Q: What does the study of a defect (r2SCAN+rVV10, against HSE06's band edges) give for the S_Cl defect in HfAg2I2Cl4 (P2/c, No. 13)?
A: The defect formation energy (DFE) with E_F at the center of the band gap, under defect-favoring growth conditions is -0.27 eV.